First-principles data

Compound	Space group	Case	Method	Remark	Result
CH3-terminated amorphous SiO2 (4.1 Si-CH3 nm⁻²)	-	C atom (in a molecule with no bond to the surface; bonded to 3 C and Hf; one of 2 alike) of intact adsorbed Hf(MeCp)2Me(OMe), coverage 0.69 per nm²	PBEsol ΔSCF on r2SCAN+rVV10 geometries	its lab check passed, but had no case like this; one small patch, and a learned potential made the glass	C 1s core-level binding energy (CLBE, from the surface's pre-adsorption vacuum level, aligned to one measured peak) 289.22 eV
WC	P-6m2	Li on W's site, rich limits set by the pure elements or spontaneous vacancies, ignoring other compounds	RPBE on r2SCAN geometries	not checked against measurements	defect formation energy of dissolved Li, W-rich chemical potentials, bulk Li reference 4.04 eV; defect formation energy of dissolved Li, C-rich chemical potentials, bulk Li reference 3.63 eV
(10-11)[1-210] STGB in hcp Zr	-	-	r²SCAN	not checked against measurements; r2SCAN puts another bulk phase lower	ideal work of separation 3.30 J m-2
calcium–nickel neutral-atom pair in isolation	-	lowest electronic state found, head-on collision, by centre-of-mass energy	scalar-relativistic CCSD(T)	not checked against measurements	classical turning point at 1000 eV 0.508 Å; classical turning point at 3000 eV 0.3396 Å